| Compound | Symmetry | Case | Method | Remark | Result | expt. |
|---|---|---|---|---|---|---|
| Sn3SiC4 | P-43m | - | GLLB-SC | - | harmonic mean of the directional hole effective masses 0.563 m0 | - |
| rutile GeO₂ | P4₂/mnm, tetragonal | +2% uniaxial strain along [001] | LDA | - | harmonic mean of the directional hole effective masses 1.228 m0; energy difference ΔE with respect to the unstrained lattice 4.719 meV per atom; uniaxial normal stress (compression negative) 8.272 GPa | - |
| BaMgTi2O6 | Pmm2 | - | PBE | doubtful | harmonic mean of the directional hole effective masses 1.606 m0 | - |
| BaSr₂Cl₆ | P6̄, hexagonal | -4.5% biaxial strain in the (0001) plane, other dimensions held | r2SCAN | - | harmonic mean of the directional hole effective masses 1.238 m0; energy difference ΔE with respect to the unstrained lattice 39.63 meV per atom; average in-plane normal stress (+ tensile, − compressive) -5.685 GPa | - |
| ThO2 | Fm-3m | -1% biaxial strain in the (001) plane | r2SCAN | doubtful | harmonic mean of the directional hole effective masses 1.218 m0 | - |
| TiO₂ | P4₂/nmc, tetragonal | on the lattice of ZrO2 | PBE+U | - | harmonic mean of the directional hole effective masses 1.186 m0 | unstrained TiO2 (anatase, I41/amd): hole mass = 0.8 m_e |
| Zr3SiO8 | P-43m | +2.4% uniaxial strain along [110] | GLLB-SC | doubtful | harmonic mean of the directional hole effective masses 3.923 m0 | - |
| InGaAs₂ | Pmn2₁, orthorhombic | - | r2SCAN | - | harmonic mean of the directional hole effective masses 0.064 m0 | - |
| ZnSnO₂ | P4mm, tetragonal | - | LDA | - | harmonic mean of the directional hole effective masses 1.000 m0 | - |
| LaSi2NbO8 | I-4m2 | - | LDA | doubtful | harmonic mean of the directional hole effective masses 1.250 m0 | - |
| Ga3ScO6 | R32 | - | r2SCAN | doubtful | harmonic mean of the directional hole effective masses 1.858 m0 | - |
| Cd4Te3Se | P-43m | - | mBJ | - | harmonic mean of the directional hole effective masses 0.317 m0 | - |
| SiGe₅N₈ | Pm, monoclinic | +2.4% biaxial strain in the (001) plane | LDA | - | harmonic mean of the directional hole effective masses 1.281 m0 | - |
| HgBe₇S₆Te₂ | P3m1, trigonal | - | PBEsol | - | harmonic mean of the directional hole effective masses 0.337 m0 | - |
| RbLaHfZrO₆ | Cm, monoclinic | +1.5% shear strain between [010] and [001] | PBE | - | harmonic mean of the directional hole effective masses 1.422 m0; energy difference ΔE with respect to the unstrained lattice 0.756 meV per atom; stress in shear 1.121 GPa | - |
| MgSnZn₂O₄ | P4̄2m, tetragonal | -0.8% uniaxial strain along [001] | PBE | doubtful | harmonic mean of the directional hole effective masses 1.694 m0 | - |
| KYSn₂O₆ | I4̄2m, tetragonal | - | LDA | - | harmonic mean of the directional hole effective masses 1.098 m0 | - |
| SnSb2Te4 | - | sheet | PBE | - | harmonic mean of the directional hole effective masses 0.157 m0 | - |
| YScIn₂N₄ | Cm, monoclinic | +4.5% shear strain between [001] and [010] | vdW-DF-cx | doubtful | harmonic mean of the directional hole effective masses 0.565 m0 | - |
| Na₃BN₂ | P2₁/c, monoclinic | +1.6% biaxial strain in the (100) plane | PBEsol | - | harmonic mean of the directional hole effective masses 3.700 m0; energy difference ΔE with respect to the unstrained lattice 1.621 meV per atom; average in-plane normal stress (+ tensile, − compressive) 1.227 GPa | - |
| WMoS₂Se₂ | Pm, monoclinic | +3% biaxial strain in the (001) plane | vdW-DF-cx | - | harmonic mean of the directional hole effective masses 0.624 m0 | - |
| Ba₂LaPO₆ | Fm3̄m, cubic | - | PBEsol | doubtful | harmonic mean of the directional hole effective masses 1.564 m0 | - |
| Cu₂CaSnSe₄ | I4̄2m, tetragonal | - | PBE | doubtful | harmonic mean of the directional hole effective masses 0.765 m0 | - |
| CsO3Cl | Pnma | +2.4% biaxial strain in the (001) plane | PBEsol | - | harmonic mean of the directional hole effective masses 4.585 m0; energy difference ΔE with respect to the unstrained lattice 0.333 meV per atom; average in-plane normal stress (+ tensile, − compressive) 0.280 GPa | - |